Computed values

## SrPa2Se6 (P-31m)
r2SCAN+rVV10 results
distance to the next valence band: 0.00 eV

## C7H12N12O4S (P-1)
r2SCAN+rVV10 results
distance to the next valence band: 0.00 eV

## KW2O5(AsO4) (P212121)
DFT-r2SCAN results
distance to the next valence band: 0.00 eV

## Li3CuTe2 (Ibam)
DFT-r2SCAN results
distance to the next valence band: 0.04 eV

## YAuO2 (R-3m)
DFT-r2SCAN results
distance to the next valence band: 0.48 eV

## NaTeO2Cl (P21/m)
DFT-r2SCAN results
distance to the next valence band: 0.40 eV

## YBe3As3 (R-3)
DFT-r2SCAN results
distance to the next valence band: 0.00 eV

## Lu2Ge2O7 (P-1)
DFT-r2SCAN results
distance to the next valence band: 0.00 eV

## kesterite Ag2ZnGeS4
DFT-r2SCAN results
distance to the next valence band: 0.16 eV

## Ba4RhAsI2 (P2/m)
r2SCAN+rVV10 results
distance to the next valence band: 0.19 eV

## Cs4CdGe2O7 (P-1)
DFT-r2SCAN results
distance to the next valence band: 0.31 eV

## Lu3NbO7 (P-1)
DFT-r2SCAN results
distance to the next valence band: 0.06 eV

## Na4PoS (I41/amd)
r2SCAN+rVV10 results
distance to the next valence band: 0.00 eV

## NaCu3O2 (Ibam)
DFT-r2SCAN results
distance to the next valence band: 0.00 eV

## K2Ba(NO2)4 (C2/m)
DFT-r2SCAN results
distance to the next valence band: 0.00 eV

## AgMgInSe3 (Cm)
r2SCAN+rVV10 results
distance to the next valence band: 0.46 eV

## Sn2OF2 (C2/m)
r2SCAN+rVV10 results
distance to the next valence band: 0.21 eV

## Rb5AuBr4 (I4/mmm)
r2SCAN+rVV10 results
distance to the next valence band: 0.93 eV

## RbNa6SbO6 (R-3m)
DFT-r2SCAN results
distance to the next valence band: 0.00 eV

## Ba2Ti7O16 (R-3)
DFT-r2SCAN results
distance to the next valence band: 0.00 eV

## KPaP2 (R-3m)
r2SCAN+rVV10 results
distance to the next valence band: 0.19 eV

## Ca6HfS8 (Fm-3m)
DFT-r2SCAN results
distance to the next valence band: 0.00 eV

## Pa2O5H2 (Cmmm)
DFT-r2SCAN results
distance to the next valence band: 0.37 eV

## SrSbS3 (C2/m)
r2SCAN+rVV10 results
distance to the next valence band: 0.82 eV